formula  symmetry  case  method  highest spin magnetic moment among all atomic sites [μB]  measured
V₂Cl₃Br₃  -  freestanding sheet  hybrid DFT (HSE06)  1.775  -
In₅Mn₂Sc₄  Ibam, No. 72  -  DFT-PBE  3.110  -
CsRb3MnO4  P-1  -  PBE+U  2.960  -
Ni₂CoCl₆  -  freestanding sheet  vdW-DF2  2.557  -
Na3Fe2O4  Cmcm  -  DFT (r2SCAN)  3.570  -
EuRh4B4  P42/nmc  -  PBE+U  6.640  -
MnS  P6₃/mmc, No. 194  ε_[112̄0] = -1.6%, uniaxial  DFT-PBE  3.780  unstrained MnS (α, Fm-3m): ordered moment = 5 μB (for Mn, low temperature, neutron diffraction)
CuIr₅Mn₂Si₂  Pbam, No. 55  -  DFT-PBE  3.710  -
ScCo6As4  P-6m2  -  DFT-PBE  0.290  -
FeMgF₄  Cmmm, No. 65  ε_[001] = -0.75%, uniaxial  DFT-PBE  3.701  -
Mn₄ZnFe₃O₁₂  R3̄, No. 148  -  PBE+U  4.700  -
V₅YK₂O₁₅  Cmmm, No. 65  -  PBE+U  0.000  -